ErTaSi [P4/nmm, #129] | DFT-PBEsol | shear modulus 38 GPa | Young's modulus 104 GPa
ordered Ga0.875Al0.125P [F-43m, #216] | DFT-r2SCAN | magnetic moment 0.0 μB per atom
Ag2Al2Te3S [C2, #5] | HSE06 with spin-orbit coupling where it matters, averaged at 300 K, over all directions | mean hole mass in HSE06 0.53 mₑ
orthorhombic HoRhO3, (001)-oriented surface | DFT-r2SCAN | surface energy 1.9 J/m²
Ni7Pt5 [P2, #3] | DFT-r2SCAN | formation energy -0.1 eV per atom
Bi4Cu4Se9 [Pnma, #62] | DFT-HSE06 | calculated least direct gap 1.02 eV
NeY3Ni19B10 [C2/m], no spin | DFT-r2SCAN | density 7.50 g/cm³ | cohesive energy 5.22 eV/atom | states at Fermi level 0.489 per eV per atom
CuPdAsSe2 [Cmc21, #36] | r2SCANh | density 6.88 g/cm³ | energy above competing phases -6 meV/atom
Cu2ZnIn2S5 [C2221] | DFT-r2SCAN | bulk modulus 75 GPa
Fe (iron) [Im-3m, #229], ISPIN = 1 | DFT-r2SCAN | formation energy 1.1 eV per atom
Zn32Ta15NbO72 [P3, #143] | DFT-HSE06 | calculated band gap with spin-orbit coupling 4.73 eV
Mg2HgTe3 [Cc, #9], interstitial Cl | r2SCAN+rVV10, against HSE06's band edges | defect's donor level, below the conduction-band bottom 1.24 eV | defect's acceptor level, above the valence-band top 0.83 eV | defect's deepest level, from the nearer band edge 0.83 eV